Calculated properties

AlIr$_2$Sr$_2$ (C2/c) by r2SCAN meta-GGA → E$_f$ -0.54 eV atom⁻¹
TlPdGd (P$\bar{6}$2m) by r2SCAN meta-GGA → bulk modulus B$_0$ 89 GPa
KNpSnCl6 (P-31c) by r2SCAN+rVV10 → average volume per atom 32.3 Å^3/atom
Pd$_2$Mg$_3$Ca (P6/mmm) by r2SCAN meta-GGA → unscreened Drude plasma frequency ħω_p 5.62 eV, lowest principal unscreened plasma frequency 4.69 eV, first (lowest) plasmon energy 7.55 eV, Q$_{LSP}$ (−ε′/ε″) at 633 nm 2.1, absorptance averaged over the solar spectrum in the opaque limit 25 %, T$_{lum}$ (film thickness 10 nm) 52 %
Zn$_5$Rh$_6$Ti (Cmmm) by r2SCAN meta-GGA → E$_f$ -0.60 eV atom⁻¹
Sn$_2$Ir$_2$La (P4/nmm) by r2SCAN meta-GGA → unscreened Drude plasma frequency ħω_p 3.68 eV, lowest principal unscreened plasma frequency 2.16 eV, first (lowest) plasmon energy 14.33 eV, absorptance averaged over the solar spectrum in the opaque limit 45 %, T$_{lum}$ (film thickness 10 nm) 29 %, bandwidth of hyperbolic dispersion 0.02 eV
TaZn$_2$LaBa$_2$O$_8$ (P4/mmm) by r2SCAN meta-GGA → EFG tensor eigenvalue V$_{zz}$ for Ta -28.6 ×10²¹ V/m², η of the EFG at Ta 0.00, absolute value of the nuclear quadrupole coupling constant of tantalum 2192 MHz, maximum tantalum nuclear quadrupole resonance (NQR) frequency 470 MHz
In$_2$Au$_6$Cu (P4$_2$/mnm) by r2SCAN meta-GGA → product of resistivity and electron mean free path along the least favourable axis 13.3 ×10⁻¹⁶ Ω m²